Task: estimate the DD-PBE0 on HSE06 geometries result for lanthanum-site chromium (Cr_La) in A-type La2O3 (charge 0, spin 3/2, about Cs symmetry, nucleus: La with 7 O at 2.37 to 2.78 Å, 3.9 Å from the atom with the most spin, mean of 2 alike) (remark: hardly checked against measurements for such a metal; the isotropic part lacks core polarization).
Answer: isotropic part of the ¹³⁹La hyperfine tensor -1.31 MHz and ¹³⁹La dipolar hyperfine term A_dip (A∥ = A_iso + 2A_dip) -0.26 MHz